First-principles data

Q: What does GGA-PBEsol give for Co randomly substituted for Ni in NiSi (nickel monosilicide) (space group No. 62) (defect-to-lattice-site ratio 12.0:100, corresponding to 24% of the nickel positions)?
A: The typical dNN(Co–Co) is 2.70 Å, the typical nearest-neighbor distance from Co to Ni is 2.66 Å, the typical nearest-neighbor distance from Co to Si is 2.24 Å, the typical dNN(Ni–Ni) is 2.65 Å, the typical nearest-neighbor distance from Ni to Si is 2.26 Å and the typical dNN(Si–Si) is 2.62 Å.